We ran WC on ordered Si0.5Ge0.5 [P-3m1, No. 164] and found that its directional harmonic mean hole mass ⟨1/m_h*⟩⁻¹ is 0.174 mₑ.
When Be2PI [P3m1, No. 156] is calculated with PET-OMat-S+D3(BJ) (machine-learned potential), the formation energy is -0.25 eV per atom.